Task: estimate the r2SCAN, of the electrons alone, at long wavelengths result for La₂KCsO₄ [Pm].
Answer: refractive index (RI) 1.910 and birefringence 0.111